DFT results

6H-TlNiF$_3$ by r2SCAN+U -> elastic stiffness constant C$_{11}$ 112 GPa, elastic stiffness constant C$_{12}$ 52.6 GPa, elastic stiffness constant C$_{13}$ 54.7 GPa, elastic stiffness constant C$_{33}$ 125 GPa, elastic stiffness constant C$_{44}$ 32.1 GPa
TiP2S6 [Fdd2] by r2SCAN shifted to the HSE06 gap -> index of refraction for a-polarized light (589 nm) 2.50, refractive index for 589 nm light polarised parallel to the b-axis 2.70, c-axis refractive index at 589 nm 3.01
Ca$_2$La$_2$MgTi$_3$O$_{12}$ [P1] by r²SCAN -> bulk modulus 158 GPa
WFeGe [F-43m] by r²SCAN -> effective mass of electrons 0.20 m_e